DFT results

| Compound | Symmetry | Functional | Result |
|---|---|---|---|
| Ba2PdGa3 | Fmmm | DFT-r2SCAN | imaginary part of the interband dielectric function at 0.5 eV 36; imaginary part of the interband dielectric function at 0.75 eV 30; imaginary part of the interband dielectric function at 1 eV 25; imaginary part of the interband dielectric function at 1.25 eV 26; imaginary part of the interband dielectric function at 1.5 eV 22; imaginary part of the interband dielectric function at 2 eV 9.4 |
| Sr3Ir3Ga8 | Immm | DFT-r2SCAN | imaginary part of the interband dielectric function at 0.5 eV 62; imaginary part of the interband dielectric function at 0.75 eV 41; imaginary part of the interband dielectric function at 1 eV 30; imaginary part of the interband dielectric function at 1.25 eV 24; imaginary part of the interband dielectric function at 1.5 eV 21; imaginary part of the interband dielectric function at 2 eV 16 |
| PdI2Br | Pmmn | r2SCAN+rVV10 | imaginary part of the interband dielectric function at 3 eV 5.6; imaginary part of the interband dielectric function at 5 eV 1.7 |
| Sc2MgAu4In | R-3m | DFT-r2SCAN | imaginary part of the interband dielectric function at 0.5 eV 136; imaginary part of the interband dielectric function at 0.75 eV 53; imaginary part of the interband dielectric function at 1 eV 31; imaginary part of the interband dielectric function at 1.25 eV 21; imaginary part of the interband dielectric function at 1.5 eV 13; imaginary part of the interband dielectric function at 2 eV 10 |
| AgRhSe4 | P2/m | DFT-r2SCAN | imaginary part of the interband dielectric function at 3 eV 12; imaginary part of the interband dielectric function at 5 eV 3.8 |
| AuZn3 | P63/mmc | DFT-r2SCAN | imaginary part of the interband dielectric function at 3 eV 11; imaginary part of the interband dielectric function at 5 eV 3.0 |
| FeNiGaAl | F-43m | DFT-r2SCAN | imaginary part of the interband dielectric function at 3 eV 8.7; imaginary part of the interband dielectric function at 5 eV 9.6 |
| Ag2AuSnTe4 | I-42m | r2SCAN+rVV10 | imaginary part of the interband dielectric function at 0.5 eV 7.6; imaginary part of the interband dielectric function at 0.75 eV 11; imaginary part of the interband dielectric function at 1 eV 6.8; imaginary part of the interband dielectric function at 1.25 eV 8.1; imaginary part of the interband dielectric function at 1.5 eV 8.4; imaginary part of the interband dielectric function at 2 eV 5.0 |
| Y2IrPt3Al4 | P-4m2 | DFT-r2SCAN | imaginary part of the interband dielectric function at 3 eV 8.1; imaginary part of the interband dielectric function at 5 eV 7.5 |
| Pt2SnGe2 | C2/m | DFT-r2SCAN | imaginary part of the interband dielectric function at 0.5 eV 32; imaginary part of the interband dielectric function at 0.75 eV 29; imaginary part of the interband dielectric function at 1 eV 26; imaginary part of the interband dielectric function at 1.25 eV 24; imaginary part of the interband dielectric function at 1.5 eV 26; imaginary part of the interband dielectric function at 2 eV 21 |
| SrNiPtGe2 | I-4m2 | DFT-r2SCAN | imaginary part of the interband dielectric function at 3 eV 11; imaginary part of the interband dielectric function at 5 eV 6.6 |
| Sr2Pd4Ga3Bi | P-4m2 | DFT-r2SCAN | imaginary part of the interband dielectric function at 0.5 eV 93; imaginary part of the interband dielectric function at 0.75 eV 59; imaginary part of the interband dielectric function at 1 eV 37; imaginary part of the interband dielectric function at 1.25 eV 31; imaginary part of the interband dielectric function at 1.5 eV 25; imaginary part of the interband dielectric function at 2 eV 9.5 |